Computed values

Q: What does RPA, on RPBE's structures give for a (110)-oriented surface of B2 NiGa (No. 221) (sites: 1)?
A: The adsorption energy of H2O in the RPA is -0.09 eV, the adsorption energy of NH3 in the RPA is -0.08 eV and the adsorption energy of H2O less that of NH3 in the RPA is -0.01 eV.